Simulation summary

Cu (space group Im-3m), (310) surface
functional: r2SCAN
work function: 4.43 eV
experiment: Cu (fcc, Fm-3m): work function = 4.6 eV

TbMnSi2 (space group Cmcm, no. 63), (150) surface
functional: r2SCAN
work function: 3.91 eV

Ti3V2Ge3 (space group P63/mcm, no. 193), (0001) surface
functional: r2SCAN
work function: 3.74 eV

BiCuOTe (bismuth copper oxytelluride) (space group P4/nmm, no. 129), (100) surface
functional: PBEsol
work function: 3.74 eV